Calculated properties

(101) surface of α-cristobalite SiO2 with 4.9 Q³ silanols/nm², band of the O-H stretch of weakly hydrogen-bonded OH bonded to Si (the higher in wavenumber of 2 such; 2 modes per cell) at the reacting site before the step O-HfCl3* + N2H4 → O-HfCl2(NHNH2)* + HCl (earlier: HfCl4 binds at O-H and loses Cl as HCl), 1.6 nm² surface cell by rev-vdW-DF2 (remark: such values missed their lab check in r2SCAN+rVV10) => mean harmonic wavenumber weighted by IR intensity 3644 cm-1
Cl-covered Si(110), band of the symmetric Si-Cl stretch of Cl bonded to Si (one mode per cell) at the reacting site after the step SiCl2(g) + Cl* → SiCl3* (at a surface Si atom), 1.3 nm² cell by PBEsol (remark: the product may have lower forms) => harmonic vibrational frequency 494 cm-1